Calculated properties

r2SCAN meta-GGA predicts that La(SH)S in P21/m (remark: elastically unstable) has a 11 component of the elastic stiffness tensor in Voigt notation of 87.1 GPa, a 12 component of the elastic stiffness tensor in Voigt notation of 31.6 GPa, a 13 component of the elastic stiffness tensor in Voigt notation of 35.9 GPa, a 22 component of the elastic stiffness tensor in Voigt notation of 65.5 GPa, a 23 component of the elastic stiffness tensor in Voigt notation of 26.2 GPa and a 33 component of the elastic stiffness tensor in Voigt notation of 73.4 GPa.
r2SCAN+U gives MgMn5Ti(PO4)6 in P1 a 45 component of the elastic stiffness tensor in Voigt notation of 2.4 GPa, a 46 component of the elastic stiffness tensor in Voigt notation of -3.9 GPa and a 56 component of the elastic stiffness tensor in Voigt notation of 7.9 GPa.